Calculated properties

Calculations on Ti2ZrSb in P42/mmc, tetragonal with r2SCAN yield a K0 of 109 GPa.
Calculations on a Ti(0001)/Ba2CaWO6(101) stack with r2SCAN+rVV10 (remark: this method failed a lab check: work of separation) yield a work of separation W_sep of 1.52 J/m^2.
Calculations on the interface of SrZrO3 with SrSnO3, coherently strained to (001)-oriented SrSnO3 with a dielectric-dependent hybrid + spin-orbit coupling yield a valence band offset (SrZrO3 relative to SrSnO3) of 0.114 eV, a calculated bandgap of SrZrO3 of 5.89 eV and a calculated bandgap of SrSnO3 of 4.28 eV.
With r2SCAN+rVV10, we obtain for a TbZn(110)/LiNbO2(0001) stack, lattice match 2 (remark: this method failed a lab check: work of separation) a work of separation W_sep of 1.22 J/m^2.
Calculations on the interface of CaHf0.75Ti0.25O3 with NaTa0.75Nb0.25O3, coherently strained to (001)-oriented SrTiO3 with a dielectric-dependent hybrid + spin-orbit coupling (remark: this method failed a lab check: barrier for electrons) yield a conduction band offset (NaTa0.75Nb0.25O3 relative to CaHf0.75Ti0.25O3) of -1.01 eV.
With r2SCAN+rVV10, we obtain for a GaSb(110)/CuGaO2(01-12) stack a work of separation W_sep of 0.791 J/m^2, a d_min (film–substrate) of 2.00 Å and a potential step due to the interface dipole of -0.0336 eV.
With r2SCAN+rVV10 with HSE06 band edges, we obtain for SiO2(001) (P43212) with an Ag(111) overlayer, lattice match 2 (remark: this method failed a lab check: a barrier's change between two metals on one substrate) a barrier height ΦBn of 3.41 eV and a barrier height ΦBp of 4.18 eV. In the lab, Ag on SiO2 (amorphous) shows a Schottky barrier for electrons of 4.15 eV (film, photoresponse).
With r2SCAN+rVV10, we obtain for a TiB(001)/Ca4Al6O13(100) stack a d_min (film–substrate) of 1.88 Å and a potential step due to the interface dipole of 2.40 eV.
Calculations on Hf8N5 in P-4m2 with r2SCAN yield a cell volume per atom of 14.2 Å^3/atom.
With PET-MAD, we obtain for AlTi4C3 in P63/mmc, hexagonal (temperature: 1600) a max(αa, αb, αc) − min(αa, αb, αc) for 300–1600 K (MD, universal ML potential) of 2.7 ppm/K.
Calculations on I4/mmm In(001) on I-42m NiSi3P4(100) with r2SCAN+rVV10 with HSE06 band edges (remark: this method failed a lab check: a barrier's change between two metals on one substrate) yield a barrier height ΦBn of 0.551 eV and a barrier height ΦBp of 0.362 eV.
With r2SCAN+rVV10, we obtain for a Hf2Si(101)/Ru(10-11) stack a work of separation W_sep of 4.98 J/m^2, a d_min (film–substrate) of 2.40 Å and a Φ(Hf2Si) − Φ(Ru) of -1.49 eV.
Calculations on ordered Hf0.5Ti0.5N in R-3m, rhombohedral (temperature: 1600) with PET-MAD, by classical dynamics at 300 K yield a coefficient of linear thermal expansion (CLTE) at 300 K from MD simulations using a universal machine-learning potential of 9.4 ppm/K.
Calculations on an YGe(001)/MgO(100) stack with r2SCAN+rVV10 yield a d_min (film–substrate) of 2.40 Å and a potential step due to the interface dipole of 1.12 eV.
With r2SCAN+rVV10, we obtain for a KBr(100)/KAs(001) stack a work of separation W_sep of 0.285 J/m^2, a d_min (film–substrate) of 3.10 Å and a potential step due to the interface dipole of 0.346 eV.
Calculations on a CuMnAs(100)/Ag3PS4(010) stack with r2SCAN+rVV10 (remark: this method failed a lab check: work of separation) yield a work of separation W_sep of 1.57 J/m^2.
Calculations on a Fe(100)/InTe(100) stack with r2SCAN+rVV10 yield a work of separation W_sep of 1.67 J/m^2, a d_min (film–substrate) of 2.62 Å and a Φ(Fe) − Φ(InTe) of -0.438 eV.
Calculations on I41/amd Sn(100) on R-3m B13C2(0001) with r2SCAN+rVV10 yield a work of separation W_sep of 1.64 J/m^2, a d_min (film–substrate) of 2.31 Å and a Φ(Sn) − Φ(B13C2) of -0.594 eV.
With r2SCAN+rVV10, we obtain for a SrF2(110)/SrTiO3(110) stack a work of separation W_sep of 0.801 J/m^2, a d_min (film–substrate) of 2.42 Å and a potential step due to the interface dipole of -1.85 eV.
With r2SCAN+rVV10, we obtain for a SiSe2(110)/Sr3Sn2O7(100) stack a work of separation W_sep of 0.246 J/m^2, a d_min (film–substrate) of 3.09 Å and a potential step due to the interface dipole of 0.243 eV.
With r2SCAN+rVV10, we obtain for a LiNbO2(0001)/ZrSe2(0001) stack a work of separation W_sep of 0.851 J/m^2, a d_min (film–substrate) of 2.46 Å and a potential step due to the interface dipole of -3.81 eV.
Calculations on a Ba2Bi2O5(100)/NaCl(100) stack with r2SCAN+rVV10 yield a work of separation W_sep of 0.299 J/m^2, a d_min (film–substrate) of 2.33 Å and a potential step due to the interface dipole of 0.0223 eV.
Calculations on ThS2(011)/tetragonal BaTiO3(110) with r2SCAN+rVV10 with HSE06 band edges yield a valence band offset (ThS2 relative to BaTiO3) of 1.90 eV and a conduction band offset (ThS2 relative to BaTiO3) of 0.261 eV.
Calculations on PrOBr(001)/rhombohedral BaTiO3(11-20) with r2SCAN+rVV10 with HSE06 band edges (remark: 4f levels left out) yield a valence band offset (PrOBr relative to BaTiO3) of -0.831 eV and a conduction band offset (PrOBr relative to BaTiO3) of 0.881 eV.